When Pt4Ag2Au5 [P-1] is calculated with r2SCAN, the bulk resistivity times mean free path along the axis where the product is largest is 16.4 ×10⁻¹⁶ Ω m².
We ran r2SCAN+U shifted to the HSE06 gap on tetragonal tungsten bronze K2CeTa5O15 and found that its RI at 589 nm (polarization ⊥ c) is 2.08 and its refractive index along the c axis at 589 nm is 2.10.
We ran r2SCAN on Y3AgC [Pnma] and found that its 4d-projected local density of states at the Fermi level per eV per yttrium atom is 0.73, its 4d-projected local density of states at the Fermi level per eV per silver atom is 0.034 and its 2p-projected local density of states at the Fermi level per eV per carbon atom is 0.15.
We ran r2SCAN+rVV10 on TaBS [R-3m] and found that its mean interband ε″ (800–2500 nm) is 19.